DFT results

AuBi3 (space group R-3m) by r2SCAN+rVV10 => elastic shear modulus 21 GPa, Young's modulus 57 GPa
Ag5Li5Mg2 (space group C2/m, monoclinic) by r²SCAN => elastic shear modulus 20 GPa, Young's modulus 53 GPa